Computed values

tetragonal HfAc₂N₂S₂ in I4/mmm, no. 139, uniaxial strain ε = +3% along [001] | DFT-HSE06 | mean transverse strain -0.324 %